Calculated properties

When monoclinic Sc17CO6N10 in C2/m is calculated with r2SCAN meta-GGA, the formation energy is -2.54 eV/atom.
We ran r2SCAN meta-GGA on TlCdZn2O4 in I-42m and found that its formation energy is -1.19 eV/atom.
When cubic NaMg3NbAs4 in P-43m is calculated with r2SCAN meta-GGA, the formation energy is -0.65 eV/atom.
When orthorhombic SrPtO3 in Cmcm is calculated with r2SCAN meta-GGA, the formation energy is -1.72 eV/atom.
We ran vdW-DF3-opt2 on La2AsCl2 in R-3m and found that its formation energy is -2.10 eV/atom.
When AgNi2PdO4 in C2/m is calculated with r2SCAN meta-GGA, the formation energy is -0.84 eV/atom.
We ran DFT (PBEsol) on tetragonal Li2La2Pr4Ga in I4/mmm and found that its formation energy is -0.09 eV/atom.
We ran r2SCAN meta-GGA on trigonal Mn3CoPd2 in P-3m1 and found that its formation energy is -0.33 eV/atom.
We ran r2SCAN+rVV10 on trigonal MoB2S4 in P3m1 and found that its formation energy is -0.69 eV/atom.
When monoclinic Cu2NiO4 in C2/c is calculated with r2SCAN+U, the formation energy is -0.68 eV/atom.
We ran r2SCAN+rVV10 on orthorhombic Rb2NiAs2 in Cmcm and found that its formation energy is -0.52 eV/atom.
We ran r2SCAN meta-GGA on CaC2 in Cmcm and found that its formation energy is -0.08 eV/atom. Measurements on CaC2 (C11, I4/mmm) find a formation enthalpy of -59.8 kJ/mol, or -0.207 eV/atom (298 K).